Simulation summary

## diamond cubic Si [Fd-3m], Y on Si's site, charge 0, spin 1/2, about C1 symmetry, nucleus: Si with 3 Si at 2.30 to 2.34 Å and 1 Y at 2.70 Å, 5.12 Å from the atom with the most spin
r2SCAN on HSE06 geometries results
remark: sensitive to the k-mesh; the isotropic part lacks core polarization
isotropic ²⁹Si hyperfine coupling a: -24.9 MHz
axial ²⁹Si hyperfine coupling b (A∥ = a + 2b): -11.2 MHz

## beta-Si3N4, gallium substituting for silicon, charge 0, spin 1/2, about Cs symmetry, nucleus: Si with 4 N at 1.68 to 1.76 Å, 3.48 Å from the atom with the most spin, mean of 2 alike
DD-PBE0 on HSE06 geometries results
remark: the isotropic part lacks core polarization
isotropic ²⁹Si hyperfine coupling a: 4.61 MHz
axial ²⁹Si hyperfine coupling b (A∥ = a + 2b): -0.37 MHz